{"compound": "rhombohedral antimony tritelluride", "system": "iridium dopant on an antimony site (IrSb)", "method": "HSE", "distance from the Ir atom to its nearest neighbour, Te (charge 0) [Å]": 2.67, "displacement of the Ir atom from the lattice site (charge 0) [Å]": 0.31}